Calculated properties

rev-vdW-DF2//r2SCAN+rVV10 predicts that the ligand transfer F* + B(CH3)3 → CH3* + BF(CH3)2, which hands CH3 to a top Si atom (originally bonded to 3 O and 1 F) on amorphous SiO₂ with 4.1×10¹⁴ F atoms/cm² (1.45 nm² cell) (remark: r2SCAN+rVV10 missed its lab check on barriers; one patch of a glass that a learned potential made; the surface is metastable, as it has a lower form) has an activation barrier (from the adsorbed state) of 1.93 eV, a transition-state energy (relative to the separated reactants) of 1.54 eV, a reverse barrier (from the adsorbed products) of 2.10 eV and an overall barrier (largest rise from any state to a later one, desorption included) of 1.93 eV.
HSE06-D3(BJ)//r2SCAN+rVV10 gives the reaction B(C2H5)3(g) → B(C2H5)2* + C2H5* (dissociative adsorption; B(C2H5)2 goes to the N atom and C2H5 to the Ga atom) at two top atoms that face each other across a trough (bare Ga and bare N) on clean GaN(10-10) (1.32 nm² cell) (remark: r2SCAN+rVV10 missed its lab check on barriers) an activation barrier (from the adsorbed state) of 0.55 eV, a transition-state energy (relative to the separated reactants) of -1.24 eV, a reverse barrier of 0.81 eV and an overall barrier (largest rise from any state to a later one) of 0.55 eV.
r2SCAN on r2SCAN+rVV10 geometries predicts that the reaction Si-CH3 + CH3OH → Si-OCH3 + CH4 of one molecule with one Si-CH3 bond in porous low-k organosilicate glass (SiCOH) with two methyl groups per three Si atoms (simulated as Si₂₇C₁₈O₄₅H₅₄) (at the bond with the lowest transition state found) (remark: barely checked against measurements; the glass is a bond-switching model; probably about 0.2 eV too low, to judge by coupled cluster on molecules) has an activation barrier (from the molecule's lowest state beside the bond) of 2.07 eV.
rev-vdW-DF2//r2SCAN+rVV10 predicts that the reaction SiH3(NiPr2) → SiH3* + NiPr2* (dissociative adsorption) on uncovered (10-10) face of ZnO in the wurtzite structure (1.34 nm² cell) (remark: r2SCAN+rVV10 missed its lab check on barriers; a barrierless path may exist; a lower path may exist; other bonds change too; the path was followed in a higher electronic state) has an activation barrier (from an intermediate) of 0.54 eV, a transition-state energy (relative to the separated reactants) of -0.60 eV, a reverse barrier (from an intermediate) of 0.50 eV and an overall barrier (largest rise from any state to a later one) of 0.54 eV.